First-principles data

[r²SCAN] Ti2NbCN2 (space group Amm2, No. 38), biaxially strained by +1% in the (100) plane: N(E) within ~0.4 eV of E_F = 0.378 states/eV per atom, strain energy = 4.081 meV atom⁻¹, average in-plane stress (tensile positive) = 6.709 GPa
[HSE06@PBE] WMoTe4 (space group Pmmn, No. 59), ε_[001] = -1.5%, uniaxial: calculated electronic band gap = 1.2 eV
[GGA-PBEsol] HfSeO, isolated sheet, +2% in-plane biaxial strain (remark: doubtful): strain energy = 12.48 meV atom⁻¹
[SevenNet-l3i5+D3(BJ) (machine-learned potential)] Li2NiMn3O8 (space group R-3m), +1% biaxial strain in the (0001) plane (remark: not the ground state): strain energy = 1.464 meV atom⁻¹, average in-plane stress (tensile positive) = 2.294 GPa